Computed values

At the r2SCAN+rVV10 level, the band of the O-H stretch of hydrogen-bonded OH bonded to Si (one mode per cell) at the reacting site after the step O-Ru(C5H5)* + HCOOH → O-Ru(O2CH)* + CpH (earlier: RuCp2 binds at O-H and loses Cp as CpH) on SiO$_{2}$(101) (α-cristobalite, 4.9 single silanols/nm²) (simulation cell of 1.6 nm²) (remark: the product may have lower forms) shows a ⟨d⟩ of the stretching bonds of 0.977 Å, a Cartesian IFC between the bonded atoms in the bond direction of 41.6 eV/Å² and a hydrogen-to-oxygen distance in the hydrogen bond of 1.73 Å. According to HSE06 ΔSCF on r2SCAN+rVV10 geometries, an O atom (bonded to C and Ti, and to Hf of the surface; one of 3 alike) of intact adsorbed Ti(OMe)4 on hydroxylated monoclinic HfO2(-111), with 2.3 terminal OH and 2.3 bridging OH per nm² (coverage 0.76 per nm²) (remark: not checked against measurements; a bond of the surface opens) has a core-level O 1s binding-energy shift (relative to O bonded to C and Ti in gaseous Ti(OMe)4) of 0.53 eV. According to r²SCAN, an O atom (bonded to 3 In and 1 Zn; 3.44 Å from the defect) at interstitial H (charge +1; as a hydroxyl; nearest metals Zn at 2.4 Å, In at 2.6 Å, Zn at 2.8 Å, Ga at 3.2 Å and Ga at 3.4 Å) in amorphous indium gallium zinc oxide with an atomic ratio of In:Ga:Zn = 3:2:1 (remark: not checked against measurements; a learned potential made the glass; without the cell's charged background, about 0.2 eV higher per unit of positive charge; with the core hole its sign may differ) has an O 1s binding energy shift without final-state effects, relative to the O average in the defect-free film of -0.15 eV and an initial-state chemical shift of the O 1s XPS binding energy from the same atom's defect-free value of -0.08 eV. At the optB88-vdW//rev-vdW-DF2 level, the reaction HCOOH* → COOH* + H* on Ru(0001) precovered with 1.9 (MeCp) per nm² (1.59 nm² cell) (remark: the same calculation in rev-vdW-DF2 missed its lab check on clean surfaces' barriers; any barrier to entering the layer is left out) shows a transition-state energy referenced to the vapour-phase reactant of -0.53 eV. According to r2SCAN+rVV10, the reaction O-InMe2* + H2O → O-InMe(OH)* + CH4 (co-reactant's ligand exchange; following O-H* + InMe3 → O-InMe2* + CH4; the grafted In is bonded to one O and one OH of the surface) on hydroxylated α-Al$_{2}$O$_{3}$(0001), with 15.3 bridging OH per nm² (simulation cell of area 1.37 nm²) has a d(In–O) of the new bond in the product of 2.11 Å. According to optB88-vdW//rev-vdW-DF2, the reaction Ni(tmeda)(CH3)Cl* → Ni(tmeda)Cl* + CH3* on Al-terminated Ni2Al3(10-11) (tmeda: tetramethylethylenediamine) (remark: the same calculation in rev-vdW-DF2 missed its lab check; a bond is so stretched that an adsorbate may be little more than its pieces) has an intrinsic activation energy of the surface step, from the adsorbed reactant of 0.33 eV. According to transition-state theory on rev-vdW-DF2//r2SCAN+rVV10, the etch step (*Ge)Si(OH)3 + H2O(g) → *GeH + Si(OH)4(g) (H2O breaking the last Si-Ge back bond) on Ge(111), with one H on each top Ge atom (1.25 nm² cell) (remark: r2SCAN+rVV10 missed its lab check on barriers) has a log10 of the reaction rate per free site in s⁻¹ from the gas phase at 1 Torr and 25 °C of -10.4, a log10 of the reaction rate per free site in s⁻¹ from the gas phase at 1 Torr and 250 °C of -5.1, a log10 of the reaction rate per free site in s⁻¹ from the gas phase at 1 Torr and 600 °C of -2.2, a log10 of the rate constant in s⁻¹ for reaction from the adsorbed state at 25 °C of -6.8, a log10 of the rate constant in s⁻¹ for reaction from the adsorbed state at 250 °C of 1.3 and a log10 of the rate constant in s⁻¹ for reaction from the adsorbed state at 600 °C of 5.6.